Calculated properties

1. MoO2Cl2 adsorbate on hydroxylated monoclinic ZrO2(-111) with surface densities of 2.3 nm⁻² terminal OH, 2.3 nm⁻² bridging OH and 2.3 nm⁻² H2O, adsorbed without dissociation, 0.75/nm²: r2SCAN+rVV10 (remark: a bond of the surface opens) deformation energy of the surface 1.68 eV, deformation energy of the adsorbate 2.25 eV, interaction energy of the deformed adsorbate and surface -6.25 eV, nonlocal dispersion term of the adsorption energy -0.56 eV, zero-point energy change on adsorption 0.03 eV, highest harmonic wavenumber of the adsorbate 996 cm-1